Computed values

rVV10 gives a sheet of ErHCl (two layers, turned 180°, Cl over Cl) a unit-cell edge length a of 3.802 Å, a vertical distance between the top and bottom atoms of 15.84 Å and a spacing d between monolayer centers in the bilayer of 9.649 Å.

r²SCAN predicts that L12 titanium trialuminide has a density of states N(E) averaged over approximately EF ± 0.4 eV of 0.525 states/eV per atom.

HSE gives Mg2Zn2SSe3 (P-42_1m, tetragonal) (2 + 2 superlattice) an atomic volume of 24 Å3/atom.

HSE gives BaPtSnGe2 (I4mm, tetragonal) a density of states N(E) averaged over approximately EF ± 0.4 eV of 0.308 states/eV per atom.

vdW-DF-cx gives RbTlK2Cd2O4 (P4mm, tetragonal) (2 + 2 superlattice) (remark: doubtful: it includes the strain energy of another functional's geometry) an E_form of -1.1 eV atom⁻¹.

r2SCAN+rVV10 gives orthorhombic TiNiSi (Pnma, orthorhombic) a density of states N(E) averaged over approximately EF ± 0.4 eV of 0.467 states/eV per atom.

PET-OMat-S (machine-learned potential) predicts that Rb2ZrI6 (Fm-3m) has an atomic volume of 46 Å3/atom.

HSE gives Li2Cd2Ag (P4/m, tetragonal) (1 + 1 superlattice) (remark: doubtful: it includes the strain energy of another functional's geometry) an E_form of -0.2 eV atom⁻¹.

PET-OMat-S (machine-learned potential) gives TaVIr2 (P4/mmm) (2 + 2 superlattice) an atomic volume of 15 Å3/atom.

HSE predicts that Hf2Ti2In2AlGa (Pmm2, orthorhombic) (2 + 2 superlattice) has a density of states N(E) averaged over approximately EF ± 0.4 eV of 0.497 states/eV per atom.

DFT-LDA predicts that Sn2Ge2SSe3 (Pm, monoclinic) (4 + 4 superlattice) has a reciprocal of the direction-averaged inverse hole effective mass of 0.310 mₑ.

GGA-PBEsol predicts that Ti2GaZn3 (R-3m, rhombohedral) has an atomic volume of 14 Å3/atom.

GGA-PBEsol gives MgCdAt4 (I-4) (1 + 1 superlattice) a reciprocal of the direction-averaged inverse hole effective mass of 0.479 mₑ.

RPA@r2SCAN gives Ta3Au (P4/mmm, tetragonal) an E_form of 0.0 eV atom⁻¹.

rigid-ion Morse (force field) gives zinc(II) oxide (ZnO) a C44 of 43.19 GPa, a Hill-averaged Poisson ratio of 0.380, a polycrystalline P-wave velocity of 5.909 km/s, a polycrystalline transverse sound velocity of 2.597 km/s and a Debye temperature from elastic constants of 385.3 K. In the lab, it shows a C44 of 44.1 GPa (zincite, single crystal, 298 K), a Poisson's ratio of 0.358 (single crystal), a longitudinal speed of sound of 6.4 km/s (zincite), a transverse speed of sound of 2945 m/s, or 2.945 km/s (wurtzite) and a Debye temperature of 415 K.

DFT-LDA predicts that AlB2-type tungsten diboride (P6/mmm, hexagonal) has a density of states N(E) averaged over approximately EF ± 0.4 eV of 0.448 states/eV per atom.

r2SCAN+rVV10 predicts that Cr4Ga (I4/m, tetragonal) has a density of states N(E) averaged over approximately EF ± 0.4 eV of 0.631 states/eV per atom.

SOGGA gives VMoB3 (Amm2, orthorhombic) (1 + 1 superlattice) a density of states N(E) averaged over approximately EF ± 0.4 eV of 0.384 states/eV per atom.

HSE predicts that ScCoBC (Pmm2, orthorhombic) (1 + 1 superlattice) has a Debye temperature from elastic constants of 479.3 K.

r²SCAN predicts that TaIr5 (C2/m) has an E_form of -0.4 eV atom⁻¹.

GGA-PBEsol gives ScAuCd (P4/mmm, tetragonal) an atomic volume of 19 Å3/atom.

GGA-PBEsol gives Ag2AlFeCl6I2 (P1) (2 + 2 superlattice) a maximum site-projected spin moment of 3.572 μB.

GGA-PBEsol predicts that BiSbNb2O8 (Cm, monoclinic) (1 + 1 superlattice) has a strong-absorption onset (α = 10 μm⁻¹) of 3.163 eV, a reflectance (589 nm) of 23.82 %, a real refractive index (589 nm) of 2.907, a 589 nm extinction coefficient of 0.002, a real refractive index (193 nm) of 1.715 and a 193 nm extinction coefficient of 1.742.

r²SCAN gives NbMo5 (C2/m) an atomic volume of 16 Å3/atom.

r²SCAN gives U2CuAuSn2 (P-6m2) (1 + 1 superlattice) an E_form of -0.2 eV atom⁻¹.

HSE06+BSE gives RbKCu2C4 (P-4m2, tetragonal) (1 + 1 superlattice) a median of the optical transition energies of 3.944 eV.

r²SCAN predicts that RhNi3 (I4/mmm) (remark: doubtful: it includes the strain energy of another functional's geometry) has an E_form of 0.0 eV atom⁻¹.

OFR2 predicts that BaAu2AlGa (Pmm2, orthorhombic) (1 + 1 superlattice) has a real refractive index (193 nm) of 1.019 and a 193 nm extinction coefficient of 1.719.

r2SCAN+D4 gives a sheet of Mg2Ga2S5 (two layers, parallel, S over a deeper S) an ionization potential (IP) of 5.7 eV.

r²SCAN gives RbKO2 (Aem2, orthorhombic) (1 + 1 superlattice) a strong-absorption onset (α = 10 μm⁻¹) of 3.664 eV, a reflectance (589 nm) of 6.528 %, a real refractive index (589 nm) of 1.686, a 589 nm extinction coefficient of 0.000, a real refractive index (193 nm) of 1.844 and a 193 nm extinction coefficient of 0.241.

r²SCAN gives LiNaTaNbSe6 (Amm2, orthorhombic) (2 + 2 superlattice) an average nearest-neighbor distance around Nb (CN = 4) of 2.417 Å.

GW (G0W0@r2SCAN) predicts that Rb2AgAuC4 (Pmmm, orthorhombic) (1 + 1 superlattice) has a theoretical VBM–CBM gap of 3.9 eV.